Calculated properties

Q: What does DFT-r2SCAN give for the aluminum–silicon complex (Al_{Ga}–Si_{Ga}) in indium gallium zinc oxide (P2/m) (Ga and Zn ordered in rows, charge +1, C1 but nearly Cs symmetry, local vibrational mode: the 4th highest of 6) (remark: its lab check passed, but had no case like this)?
A: The ²⁸Si→³⁰Si isotope shift of the harmonic frequency for the defect's Si atom is -1.3 1/cm.

Q: What does DFT-r2SCAN give for interstitial nitrogen in monoclinic hafnium dioxide (charge +1, C1 symmetry, local vibrational mode: the only one) (remark: its lab check passed, but had no case like this)?
A: The isotopic shift in harmonic frequency on replacing the defect's ¹⁴N with ¹⁵N is -14.5 1/cm and the change in harmonic vibrational frequency on ¹⁸O labelling of one ¹⁶O lying 1.46 Å from the N of the defect is -15.1 1/cm.